According to WC, Sn3GeO8 (Cmmm) has a mean electron mass of 0.16 electron masses. At the DFT (LDA) level, rutile tin dioxide (P4₂/mnm, tetragonal) (biaxial ε_∥ = +0.75%, (110) plane) shows a mean electron mass of 0.17 electron masses. In experiments on unstrained SnO2 (rutile, P42/mnm), the electron mass is 0.24 m_e. According to revPBE+D3(BJ), NaInO₂ (sodium indate) (R3̄m, rhombohedral) (+2% uniaxial deformation along [112̄0], cell otherwise fixed) has a mean electron mass of 0.29 electron masses. According to DFT-PBEsol, cesium silver lead bromide (CsAgPb₂Br₆) (P4/mmm, tetragonal) has a mean electron mass of 0.52 electron masses. At the DFT-PBE level, GeSi9 (R3m) shows a mean electron mass of 0.27 electron masses. According to DFT (LDA), CaSnZn2O4 (C2/m) has a mean electron mass of 0.28 electron masses. At the GLLB-SC level, lead cadmium sulfide (PbCdS₂) (P3m1, trigonal) (cell parameters taken from PbCdSe₂) shows a mean electron mass of 0.37 electron masses. At the rev-vdW-DF2 level, 2H-WTe2 (P63/mmc) shows a mean electron mass of 0.42 electron masses. According to DFT-PBEsol, Al₂PAs (P2₁3, cubic) has a mean electron mass of 0.09 electron masses. At the GLLB-SC level, Cs₂SnCl₆ (cesium hexachlorostannate) (Fm3̄m, cubic) (under 1 GPa) shows a mean electron mass of 0.58 electron masses. According to DFT-PBEsol, Cr₃Na₃GeO₈ (P2/m, monoclinic) (+2% uniaxial deformation along [010], cell otherwise fixed) has a mean electron mass of 0.99 electron masses. According to r2SCAN+rVV10, CdGePb₂O₄ (I4mm, tetragonal) has a mean electron mass of 1.66 electron masses.